First-principles data

At the PBE+D2 level, Be3CS (P3m1, no. 156) (remark: doubtful: it includes the strain energy of another functional's geometry) shows an E_f of -0.14 eV/atom. According to SevenNet-l3i5+D3(BJ) (machine-learned potential), In3GaTe2Se2 (P3m1, no. 156) has a c44 of 5.41 GPa and a Poisson's ratio (Hill) of 0.343.